First-principles data

1. TaW3SSe7 in P3m1, neutral Ta-on-W antisite (site 1 of 3), 36-atom cell, from the pure elements: r2SCAN+rVV10 formation enthalpy -0.82 eV
2. rhombohedral K2MnGeF6 in R-3, rhombohedral, (10-10) surface plane, 5.2 Å film: HSE06 calculated E_gap 3.71 eV
3. cubic Ni3Si in Pm-3m, cubic, As replacing Ni, 1 in 24: PBEsol ΔE_sub 1.76 eV
4. In3Al2SbAs4 in Cm: MACE-MPA-0+D3(BJ) (machine-learned potential) volume per atom 27.0 A^3/atom
5. Ba3In2P4 in C2/m: LDA (remark: doubtful: it includes the strain energy of another functional's geometry) formation energy per atom -0.83 eV per atom
6. tetragonal LaCoGeN in P4/nmm, tetragonal, (100) surface plane, 7.6 Å film: HSE06 (remark: doubtful: it includes the strain energy of another functional's geometry) surface formation energy 1.49 J m⁻²
7. Hf2NbGa, (110) film, about 7 Å thick, with Al for the outermost Ga: LDA DOS within ~0.2 eV of EF 1.063 states/eV per atom
8. orthorhombic ScFeCo2Sb2 in Pmn21, orthorhombic: r2SCAN compression modulus 121 GPa